crystal	system	functional	remark	incident He ion energy Ei at which T_max reaches the recoil threshold [eV]	incident Ne ion energy Ei at which T_max reaches the recoil threshold [eV]	incident Ar ion energy Ei at which T_max reaches the recoil threshold [eV]	incident Kr ion energy Ei at which T_max reaches the recoil threshold [eV]	incident Xe ion energy Ei at which T_max reaches the recoil threshold [eV]	knock-on threshold (incident electron energy) [keV]
p(2×2)-reconstructed Ge(100) slab (initially adsorbate-free, tilted dimers) with HCl added at an areal density of 4.7 nm⁻²	recoil ejection of H from the surface, kick along the outward normal to the H atom, which has 1 H-Ge bond to the surface and lies 0.50 Å below the highest atom, 1.28 nm² cell at 0 K	r²SCAN molecular dynamics	this method missed its lab check on differences between elements' cohesive energies; from the kinematics of one elastic head-on hit from behind, so not a sputtering threshold	5.12	18.1	34.3	70.0	109	1.51
fluorinated bixbyite In2O3(111), with 10.1 F per nm²	recoil ejection of O from the surface, kick along the outward normal to the O atom, which has 4 O-In bonds to the surface and lies 2.36 Å below the highest atom, 1.78 nm² cell at 0 K	r²SCAN molecular dynamics	not checked against measurements; from the kinematics of one elastic head-on hit from behind, so not a sputtering threshold	13.0	8.41	10.2	15.4	21.4	57.3
AlN(0001) with 0.75 ML OH and 0.25 ML H2O on top Al sites	recoil ejection of H from the surface, kick along the outward normal to the H atom, which has 1 H-O bond to the surface and is outermost, 1.00 nm² cell at 0 K	r²SCAN molecular dynamics	not checked against measurements; from the kinematics of one elastic head-on hit from behind, so not a sputtering threshold	9.40	33.3	62.9	129	200	2.77